Calculated properties

crystal, symmetry, system, functional, result
O₁₁SrTa₄, P6₃22, "Mo_Ta (site 2 of 2), 1-in-8 replacement", HSE06 hybrid DFT, substitution energy E_sub 4.03 eV
Mg15Bi, P-6m2, -, mBEEF, density of states N(E) averaged over approximately E_F ± 0.4 eV 0.402 states/eV per atom
Cd₃MgS₂Se₂Te₄Zn₄, P1, -, HSE06 hybrid DFT, mean Mg–neighbor distance (4 nearest neighbors) 2.639 Å
BNZr₂(001) slab, Cmcm, 8.0 Å thick, BEEF-vdW, E_vac − E_F 3.50 eV